Simulation summary

We ran rev-vdW-DF2 on the band of the antisymmetric Si-Cl stretch of Cl bonded to Si (one mode per cell) at the reacting site after the step SiH2Cl2(g) → SiHCl2* + H* (at two bonded surface atoms (bare Si and bare Si)) on otherwise H-covered Si(110) (1.3 nm² cell) (remark: the product may have lower forms) and found that its vibrational frequency in the harmonic approximation is 529 cm^-1.
When the band of the bend of OH bonded to Si (the 3rd highest in wavenumber of 4 such; one mode per cell) at the reacting site after the step O-H* + O-MoCl4* → (O)2MoCl3* + HCl (earlier: MoCl5 binds at O-H and loses Cl as HCl) on amorphous SiO2 with 4.1 OH per nm² (1.5 nm² cell) is calculated with r2SCAN+rVV10 (remark: such values missed their lab check in r2SCAN+rVV10; one small patch, and a learned potential made the glass; the product may have lower forms), the vibrational frequency in the harmonic approximation is 867 cm^-1.